Simulation summary

Compound	Space group	Case	Theory	Calculated max. energy gap near E_F [eV]	Calculated energy of the lowest unoccupied state relative to the highest occupied state [eV]
ordered Mg0.75Zn0.25S0.5Te0.5	Cmm2	Se-for-S substitution, 1 out of 8	PBE0@PBE	3.025	3.025